Simulation summary

Calculations on a (11-20)-oriented Ga2Ni2Ge surface (space group P-3m1) (spin-unpolarized) with r2SCAN meta-GGA yield a surface energy of 1.0 J/m2.
With r2SCAN meta-GGA, we obtain for a (1 1 0)-oriented ordered RhIn0.5Ga0.5 surface (space group Fm-3m) a surface energy of 1.1 J/m2.